Calculated properties

When interstitial He in wurtzite BeO (space group P63mc) (in the lowest form on its migration path) is calculated with PBEsol (remark: not checked against measurements), the relaxation volume ΔV_rel of the 0 charge state is 4.3 Å3.
When Ni_B in boron nitride (BN) (space group No. 216) (spin magnetic moments of 2 and 3 μB in charge states +1 and 0, respectively) is calculated with HSE06 (remark: the carrier changes its orbital on the way; such barriers missed their lab check, and real ones can be far lower), the Marcus barrier for hole capture in charge state 0 is 0.02 eV.
We ran r2SCAN on the recoil ejection of F from the surface of monolayer of MoS2, then modified (added F: 1.4 per nm²) (kick along the outward normal to the F atom, which has 1 F-S bond to the surface and is outermost, 1.40 nm² cell at 0 K) and found that its fluorine–sulfur bond length to the surface before the kick is 1.68 angstrom, its Bader partial charge on the recoil fluorine atom before it is kicked is -0.62 e and its mean Bader charge ⟨q_S⟩ of its bonding partners before the recoil is 0.54 e.
When an ordered monolayer of the phosphonic acid C11H25O4P (R-PO(OH)2 → RPO3H* + ½ H2, R = 11-hydroxyundecyl) on bare Rh(111) (4.6 molecules per nm², 2 per cell) is calculated with rev-vdW-DF2 (remark: this kind of calculation missed its lab check; such tilts were far too large), the average tail tilt angle from the surface normal is 35.5 deg.
When an O vacancy holding one H (charge 0; as H on metal; the missing O was bonded to 1 In and 2 Ga; nearest metals Ga at 1.8 Å, In at 2.2 Å, Ga at 2.3 Å, Ga at 3.3 Å and Ga at 3.7 Å) in amorphous In-Ga oxide (In:Ga = 1:2) is calculated with r2SCAN (remark: not checked against measurements; a learned potential made the glass; this form is never the stable one in HSE06), the RMS field spread σB of the whole In, Ga and H EPR hyperfine pattern about its center of gravity is 104.1 mT, the second-moment width √M2 of the full In, Ga and H ESR hyperfine envelope omitting the nucleus with the largest share of M2 is 23.6 mT and the normalized participation ratio of the spin density (~180-atom cell) is 0.028.
We ran DLPNO-CCSD(T)/CBS//B3LYP-D4 plus ωB97M-V/SMD solvation on SiH(SiH₃)₂-H + HF (Si-H cleavage in water, Si cluster model) (no explicit water beyond the model, etchant concentration 1 mol·L⁻¹, direct mechanism, no adduct formed) (remark: this method missed its lab check; the change with temperature is unreliable) and found that its per-bond log10 TST rate (rate in s⁻¹) for 1 M etchant at T = 80 °C is -15.1.
We ran HSE06-D3(BJ)//r2SCAN+rVV10 on the reaction O-H* + ZrCp(NMe2)3 → O-Zr(C5H5)(NMe2)2* + HNMe2 (first ligand exchange) on anatase TiO₂(001) ALD starting surface with 4.7 terminal hydroxyls (OH) per nm² (A = 1.28 nm² per surface cell) (remark: not checked against measurements) and found that its reaction energy from separated reactants to separated products is -1.63 eV, its energy of reaction from isolated reactants to isolated products, at the best site identified is -2.04 eV, its product-complex energy relative to the separated reactants (products adsorbed, not yet desorbed) is -1.74 eV and its desorption energy E_des (gaseous product) is 0.11 eV.
When Pd_In in bixbyite indium oxide (In(S₆) site, q = +1) is calculated with HSE06 (partly with r2SCAN force constants) + T-matrix (remark: not checked against measurements; the defect's scattering is probably a little low; a charged defect's resonance can depend on the cell's size), the ν_res, lowest resonant scattering frequency of phonons, sharp or broad, from phase shifts is 4.1 THz.
When Re_Ti in AlTi₂C (space group No. 194) is calculated with PBEsol on r2SCAN geometries (remark: not checked against measurements), the Re impurity formation energy, referenced to bulk Re and bulk Ti is 0.70 eV.
When migration of the Pt interstitial in dimolybdenum nitride (Mo₂N) (space group No. 141) is calculated with optB86b-vdW on r2SCAN geometries (remark: not checked against measurements; the host's order may not be its lowest; the perfect host can distort, which makes this less sure; a lower, disordered structure isn't counted), the activation energy for migration in three dimensions is 2.38 eV and the formation energy of the highest transition state for Pt migration, referenced to bulk Pt is 6.54 eV.
When a free-standing (001) film of 6 cation layers cut from polar orthorhombic (Pca21) Hf0.5Zr0.5O2 (polar axis c, Hf and Zr in alternate planes, 1×2 cell, with 2 × (OH⁻ added on the positive face and H⁺ added on the negative face), doped with 2 In for Hf and 1 O vacancy per 53 Å² cell, dopants in the outermost cation layer at the polarization's positive face) is calculated with PBEsol on r2SCAN+rVV10 geometries (remark: the same calculation in r2SCAN+rVV10 missed its lab check; includes a lasting rearrangement of the host; includes a rearrangement of a face with the dopants in the middle), the In dopant segregation energy referenced to the mid-film position, negative for favorable segregation is -0.225 eV per In.
We ran PBEsol ΔSCF on HSE06 geometries on an N atom (bonded to 3 Si at 1.71 to 1.78 Å; 4.8 Å from the defect's centre; 5.3 Å into the amorphous Si3N4 from the interface at the N face (000-1) of GaN) at an N vacancy (charge 0; spin moment 1 μB; 5.1 Å into the amorphous Si3N4 from the interface at the Ga face (0001) of GaN) in a stack of slab of GaN with Si₃N₄-covered polar faces (remark: atoms' shifts narrowly missed their lab check; one small model of the interface; the mean of any spin-split line; includes a wider rearrangement of the stack; atoms move off their sites; a lower structure may be missing; includes this model's interface dipole) and found that its N 1s core-level shift relative to the mean binding energy inside defect-free GaN is -0.18 eV.
We ran r2SCAN on one impact of a neutral 50 eV Ar atom on monolayer WSe₂ (normal incidence, impact line 1.12 Å from a top Se atom and 1.16 Å from a W atom 1.7 Å below the top, slab at 0 K, at peak force on the projectile) (remark: not checked against measurements; one trajectory, not a mean) and found that its potential energy referenced to the undisturbed surface and a distant projectile is 19.94 eV.
We ran r2SCAN on NaCl-type Al₀.₆₇Sc₀.₃₃N with zinc substituting for 2.08% of the cations and oxygen for 2.08% of the anions (zero stress, one Al₃₁Sc₁₆ZnN₄₇O special quasirandom structure (SQS)) (remark: the same calculation in r2SCAN+rVV10 missed its lab check) and found that its relative energy (wurtzite phase = 0) is 152.2 meV per formula unit.
We ran HSE06-D3(BJ)//r2SCAN+rVV10 with a ωB97M-V cluster correction on the etch step (*Ge)GeBr3 + H2O(g) → *GeH + GeBr3(OH)(g) (H2O breaking the last Ge-Ge back bond) on slab of Ge(111) whose top-layer atoms are each capped with one H (simulation cell of 1.25 nm²) (remark: not checked against measurements) and found that its binding energy of the reactant to the surface (negative if bound) is -0.23 eV, its reaction energy from separated reactants to separated products is 0.95 eV, its adsorbed product complex energy with respect to the isolated reactants is 0.48 eV and its desorption energy E_des of the volatile product is 0.47 eV.
When H diffusion along the coincidence interface of Mo(110) with N-terminated TiN(111) (matched at 14:13 surface cells, rotated by 0.8°, TiN strained by 0.2% and -2.7%) is calculated with PBEsol (remark: the same calculation in r2SCAN missed its lab check; an idealized interface), the migration activation energy Em of the H interstitial along [-111] is 0.76 eV and the migration activation energy Em of the H interstitial along [1-12] is 0.76 eV.